Cu₂CdSnTe₃S(010) (space group Cm), top layer CdSnTeS, then Cu
functional: r2SCAN+rVV10
work function φ: 5.08 eV

PuRh₂Si₂(101) (space group I4/mmm), top layer Rh, then Si
functional: r2SCAN
work function φ: 4.82 eV

SrPdIn(001) (space group Pnma), top layer Sr, then Pd
functional: r2SCAN
work function φ: 2.62 eV

cubic antiperovskite Sr₃SnO(100), top layer Sr₂O, then SrSn
functional: r2SCAN+rVV10
work function φ: 2.96 eV

W₃Mo(001) (space group Immm), top layer 2 W, then WMo
functional: r2SCAN
work function φ: 4.88 eV

Ti2ZnB2 (space group Cmmm), (110) surface, ending in half a plane of Zn over B
functional: r2SCAN
work function φ: 4.52 eV

HfVGe(101) (space group I4/mmm), top layer half a plane of Hf, then Ge
functional: r2SCAN
work function φ: 4.00 eV

Fe₅Ga₂B₂(110) (space group Cmce), top layer Fe, then Fe and B
functional: r2SCAN
work function φ: 4.17 eV

BiMnSnO₆(110) (space group P4₂nm), top layer O, then O, O and Bi₂Mn₂Sn₂O₆
functional: r2SCAN
work function φ: 6.17 eV

W₁₇O₄₇(001) (space group P2/m), top layer O, then O and WO
functional: r2SCAN
work function φ: 6.39 eV

VSn₂(001) (space group Fddd), top layer half a plane of Sn, then Sn and 2 V
functional: r2SCAN
work function φ: 4.46 eV

Sc₆Ru₇Al₁₆(111) (space group Fm-3m), top layer 3 Al, then Ru₄Al₂
functional: r2SCAN
work function φ: 4.37 eV

ScZrN2 (space group P4/mmm), (110) surface, ending in ScZrN2 over ScZrN2
functional: r2SCAN
work function φ: 2.04 eV

CoP₂ (cobalt diphosphide) (space group P2₁/c), (001) surface, top layer P, then P and Co
functional: r2SCAN
work function φ: 5.18 eV

Sc₃MgRu₂(100) (space group P4/mmm), top layer MgRu₂, then 3 Sc
functional: r2SCAN
work function φ: 3.86 eV

MoRu3 (space group P-6m2), (0001) surface, ending in Ru over Ru and Mo
functional: r2SCAN
work function φ: 4.78 eV

Y₆Ir₂O(001) (space group P2₁/c), top layer half a plane of O, then 2 Y
functional: r2SCAN
work function φ: 2.86 eV

Ca₃Ni₇B₂(01-12) (space group R-3m), top layer Ni, then CaNi
functional: r2SCAN
work function φ: 3.55 eV

Sc5Rh2In4 (space group Pbam), (110) surface, ending in In over Sc
functional: r2SCAN
work function φ: 3.49 eV

Ba2LaFe3O9 (space group P-3m1), (10-11) surface, ending in half a plane of FeO2 over Ba
functional: r2SCAN
work function φ: 3.93 eV

Ba₈CuIn₂(010) (space group C2/m), top layer Ba₈CuIn₂, then Ba₈CuIn₂
functional: r2SCAN
work function φ: 2.52 eV

Pt3CuAg2 (space group P-3m1), (0001) surface, ending in Ag over Pt and Cu
functional: r2SCAN
work function φ: 4.77 eV

Y₂RhB₁₀(041) (space group Pbam), top layer 3 B, then 2 B
functional: r2SCAN
work function φ: 4.26 eV

Zr₃TiO(110) (space group Pm-3m), top layer 2 Zr, then ZrTiO
functional: r2SCAN
work function φ: 3.18 eV

Sn₅Te₆(10-11) (space group R-3m), top layer Te, then Sn, Te and Sn
functional: r2SCAN+rVV10
work function φ: 4.74 eV

Zr₃Ni₂PdAl₃(0001) (space group P-62m), top layer Zr₃Pd, then Ni₂Al₃
functional: r2SCAN
work function φ: 3.58 eV

perovskite-type SmRh₃B(110), top layer half a plane of Rh, then SmRhB
functional: r2SCAN
work function φ: 3.89 eV

AlZr₄N₃(10-10) (space group P6₃/mmc), top layer Al (out of AlZr₂N₂), then 2 Zr (out of Zr₄N₂), 2 N (out of AlZr₂N₂), AlZr₂ (out of AlZr₂N₂), Zr₂N₂ (out of Zr₄N₂), Zr₂N₂ (out of AlZr₂N₂) and AlZr₂N₂
functional: r2SCAN
work function φ: 3.08 eV

LaFe₁₂B₆(02-21) (space group R-3m), top layer La, then 2 Fe
functional: r2SCAN
work function φ: 3.18 eV

Tb₆IrBr₁₀(11-3) (space group P-1), top layer 4 Br (out of Tb₄IrBr₁₀), then Tb, Tb₄IrBr₆ (out of Tb₄IrBr₁₀) and Tb
functional: r2SCAN+rVV10
work function φ: 3.89 eV

Nb₃S₄(21-30) (space group P6₃/m), top layer Nb, then half a plane of S, 2 S, Nb, Nb, S and Nb
functional: r2SCAN
work function φ: 3.68 eV

CoNi3Si4 (space group Pm), (001) surface, ending in Si over Ni, Ni, Si, Si and Co
functional: r2SCAN
work function φ: 4.56 eV